Simulation summary

Crystal, Symmetry, System, Theory, Remark, WF [eV], experimental value
(10-10) MnAl5 surface, "P-62m, hexagonal", 8.1 Å thick film, r2SCAN+rVV10, -, 3.78, -
(10-10) TiMoN2 surface, "P-3m1, trigonal", 4.9 Å thick film, LDA, -, 4.64, -
(001) MnRhP surface, "Pnma, orthorhombic", 7.0 Å thick film, r2SCAN, -, 4.34, -
(100) ordered PbSe0.4Te0.6 surface, "I4/mmm, tetragonal", 6.7 Å thick film, HSE06, doubtful, 4.33, -
(100) HfTi2N surface, "Cmmm, orthorhombic", 4.6 Å thick film, r2SCAN+SOC, -, 4.15, -
(110) ScZrRuIn surface, "P4mm, tetragonal", 6.8 Å thick film, LDA, -, 4.24, -
(001) LuSn2 surface, "Cmcm, orthorhombic", 6.4 Å thick film, r2SCAN, -, 4.05, -
In5PAs4, I4/mmm, "(001) surface, 14.0 Å film", r2SCAN, -, 4.69, -
PtAl4Ge, -, "(101) film, about 14 Å thick (on the ordered crystal's own axes), with Ga for the outermost Al", r2SCAN, -, 4.17, -
(10-10) CaCuBi surface, "P-62m, hexagonal", 18.6 Å thick film, PBEsol, -, 2.52, -
(110) BaB6 surface, "Pm-3m, cubic", 9.0 Å thick film, r2SCAN, -, 4.54, BaB6 (Pm-3m): work function 3.45 eV (Richardson constant 16 A/cm2K2)
(10-11) Mn3Ge surface, "P6_3/mmc, hexagonal", 6.0 Å thick film, HSE06, doubtful, 3.89, -